Calculated properties

- Zn3CoN (P4/mmm), +2% [001] uniaxial strain: LDA (VWN) magnetic moment per atom 0.11 μB/atom
- AgAlSnTeS3 (P1): r²SCAN average distance d_avg from S to the 3 nearest atoms 2.427 Å
- Cs3RbAu2Bi2 (Pm): vdW-DF-cx mh* (harmonic average over directions) 1.190 m_e
- Rb2PbZnF6 (Fm-3m): r²SCAN unit cell dimension a 8.864 Å, density 5.318 g/cm^3, mean NN distance 2.288 Å, minimum first-shell coordination distance d_min of Rb 3.139 Å, longest Rb–X distance (X = first-shell neighbor) 3.139 Å
- CaMgAgEu (F-43m): HSE06 (remark: not the ground state) computed energy gap 0.00 eV
- Zn2Ga2O5 (R3m), (10-10)-plane biaxial strain: +1.5%: GGA-PBEsol V/N 11.1 A^3/atom
- Pb2Ge3Si3 (Amm2): HSE06 V/N 25.6 A^3/atom
- NbAl (P4/nmm): BLYP V/N 18.1 A^3/atom
- TiPtZn (P4mm): HISS computed energy gap 0.00 eV
- SbAsO4 (I41/a): rev-vdW-DF2 computed lowest direct band-gap energy E_dir 2.288 eV
- TaIr2In (Fm-3m): r²SCAN electronic density of states near the Fermi level (within about 0.2 eV) 1.122 states/eV per atom, average Fermi velocity 2.701 10⁵ m/s
- BaCuO2 (Cmcm): r²SCAN density 5.969 g/cm^3, mean NN distance 2.156 Å, unit cell dimension a 5.884 Å, b lattice parameter 9.267 Å, lattice parameter c 4.752 Å, mean distance between the copper site and the 4 closest atoms 1.960 Å
- Pt5GaP (P4/mmm), -3% uniaxial strain along [110]: HSE06 electronic density of states near the Fermi level (within about 0.2 eV) 0.125 states/eV per atom, E(ε) − E(0) 16.52 meV atom⁻¹, stress along the uniaxial loading direction (positive for tension) -12.44 GPa
- Co2PtNi (I4/mmm), (100)-plane biaxial strain: -3%: AM05 magnetic moment per atom 1.15 μB/atom
- LaAuGa2 (R-3m): r²SCAN unit cell dimension a 4.355 Å, lattice parameter c 16.22 Å, density 8.886 g/cm^3, mean NN distance 2.767 Å
- CsBaCl3 (P4/mbm), using the CsSrCl3 cell parameters: r²SCAN (remark: without LO-TO splitting) highest Γ-point phonon frequency 278 cm-1